First-principles data

Crystal & System & Functional & Remark & Electron capture cross-section σ$_{n}$ at 300 K via direct multiphonon emission, defect charge q = 0 before capture [cm²] & Electron capture cross-section σ$_{n}$ at 450 K via direct multiphonon emission, defect charge q = 0 before capture [cm²] & Electron capture coefficient C$_{n}$ at 300 K by direct multiphonon capture, initial charge state 0 [cm³/s] & Apparent activation energy for thermally activated electron capture, from σ$_{n}$(T) near 300 K, capture at charge 0 [eV] \\
\hline
monoclinic hafnia & nearest-neighbor Si$_{Hf}$–Si$_{Hf}$ pair, spin state with total moment 0 μB for defect charge 0 and 1 μB for defect charge -1 & HSE06 + one-dimensional multiphonon theory & one charge is never the lowest (negative U); one vibration describes it poorly; from an extrapolated curve; such values missed their lab check badly, and real capture can be far faster & 1.7e-23 & 6.1e-21 & 1.6e-16 & 0.44 \\